Computed values

orthorhombic K₂Te₂Se in Immm
functional: r²SCAN+rVV10
mass density: 4.09 g/cm3
atomization energy per atom: 2.72 eV per atom